Calculated properties

Cu<sub>2</sub>ZnHfS<sub>4</sub> (space group #82), substitutional cobalt impurity at the copper site (site 1 of 2), 1 in 8
functional: GGA-PBE
ΔE<sub>sub</sub>: 1.07 eV

magnesite (MgCO3) (space group R-3c), N substituting for O, 1 in 18
functional: MACE-MPA-0+D3(BJ) (machine-learned potential)
ΔE<sub>sub</sub>: 4.72 eV

ThNi2 (space group Fd-3m), Pt substituting for Ni, 1 in 16
functional: vdW-DF-cx
remark: doubtful: it includes the strain energy of another functional's geometry
ΔE<sub>sub</sub>: -1.14 eV

Ta<sub>2</sub>O<sub>5</sub> (space group #65), substitutional zirconium impurity at the tantalum site, 1 in 8
functional: MACE-MPA-0 (machine-learned potential)
ΔE<sub>sub</sub>: 0.26 eV

HfZrN<sub>2</sub> (space group #123), substitutional tantalum impurity at the zirconium site, under -0.8% of biaxial strain in the (001) plane, 1 in 8
functional: revPBE
remark: doubtful: it includes the strain energy of another functional's geometry
ΔE<sub>sub</sub>: 1.63 eV

Se (space group #152), substitutional silicon, 1 in 27
functional: PBEsol+D3(BJ)
remark: doubtful: it includes the strain energy of another functional's geometry
ΔE<sub>sub</sub>: 0.06 eV

Ga<sub>3</sub>NPAs (space group #156), substitutional selenium impurity at the phosphorus site, 1 in 4
functional: PBE+D3(BJ)
remark: doubtful: it includes the strain energy of another functional's geometry
ΔE<sub>sub</sub>: -0.08 eV

WMoTe<sub>4</sub> (space group #187), substitutional selenium impurity at the tellurium site (next to 3 Mo), 1 in 16
functional: DFT-LDA
remark: doubtful: it includes the strain energy of another functional's geometry
ΔE<sub>sub</sub>: -0.62 eV

GeSi<sub>2</sub>C<sub>2</sub>Sn (space group #119), substitutional bismuth impurity at the tin site, 1 in 5
functional: AM05
remark: doubtful: it includes the strain energy of another functional's geometry
ΔE<sub>sub</sub>: 2.24 eV

Cs<sub>2</sub>ClBr (space group #123), substitutional oxygen impurity at the chlorine site, 1 in 8
functional: GGA-PBEsol
ΔE<sub>sub</sub>: 3.12 eV

SiGe (space group #1), substitutional aluminum impurity at the silicon site (site 3 of 6), 1 in 12
functional: PET-OMAD-S (machine-learned potential)
ΔE<sub>sub</sub>: 0.44 eV

15R-SiC (space group R3m), N substituting for C (site 1 of 5), 1 in 20
functional: r²SCAN
remark: doubtful: it includes the strain energy of another functional's geometry
ΔE<sub>sub</sub>: -0.02 eV